DFT results

amorphous InGaZnO4 of low density (5.24 g/cm³), Zn atom (bonded to 4 O at 1.94 to 2.04 Å), defect-free, quenched sample 7 by r²SCAN with semicore states (remark: such values missed their lab check; a learned potential made the glass) => C_Q (e²qQ/h) of ⁶⁷Zn -8.9 MHz